Formula; Space group; Functional; Indium 5s occupation number per atom; Barycentre of the filled part of the In 5s band referenced to the Fermi energy [eV]; Indium 5p occupation number per atom; Barycentre of the filled part of the In 5p band referenced to the Fermi energy [eV]; Gallium 4s occupation number per atom; Barycentre of the filled part of the Ga 4s band referenced to the Fermi energy [eV]
CaInGa4; P6/mmm, No. 191; r2SCAN; 1.1; -5.08; 1.8; -4.63; 1.2; -5.89